DFT results

- Mo(cyclo[CCHCHCHCHCH])(C6H6) adsorbed on Mo(321): rev-vdW-DF2 shortest bond from adsorbate Mo to surface Mo 2.58 Å, nearest surface Mo distance from adsorbate C 2.20 Å, longest C-C bond length in the adsorbate 1.51 Å, maximum Mo-C bond length within the adsorbate 2.63 Å